According to r2SCAN+rVV10, a freestanding sheet of ZnTeMoO₆ in P2₁2₁2 (2 monolayers) has a cleaving energy of 0.54 J m⁻². At the MACE-MPA-0+D3(BJ) (machine-learned potential) level, a freestanding sheet of MoWSSe₃ in P2/m (1-layer-thick film) shows a cleaving energy of 0.49 J m⁻². At the HSE06+D3 level, a freestanding sheet of 4H-cadmium bromide (2 monolayers) shows a cleaving energy of 0.15 J m⁻². At the HSE06+D3 level, a freestanding sheet of InScS₃ in P2₁/m (1-layer-thick film) shows a cleaving energy of 0.21 J m⁻². According to HSE06+D3, a freestanding sheet of PdTi₂S₆ in P1̄ (3 monolayers) has a cleaving energy of 0.33 J m⁻². According to r2SCAN+D3(BJ), a freestanding sheet of ZrHf₃S₂Se₆ in Pm (2 monolayers) has a cleaving energy of 0.36 J m⁻². According to DFT (LDA), a freestanding sheet of CoSeS in P3m1 (3 monolayers) has a cleaving energy of 0.68 J m⁻². At the r2SCAN+D3(BJ) level, a sheet of Zr2TiSnTe8 in P2/m (1 layer) shows a cleaving energy of 0.36 J m⁻². According to SevenNet-l3i5+D3(BJ) (machine-learned potential), a sheet of SnGeSb4Te8 in Pm (2 layers) has a cleaving energy of 0.49 J m⁻². According to rVV10, a freestanding sheet of GaInSeTe in P3m1 (2 monolayers) has a cleaving energy of 0.37 J m⁻². According to rVV10, a sheet of PoBiBr in P3m1 (2 layers) has a cleaving energy of 0.52 J m⁻². According to HSE06+D3, a sheet of Zr2Sn3S7Se3 in Cm (2 layers) has a cleaving energy of 0.23 J m⁻².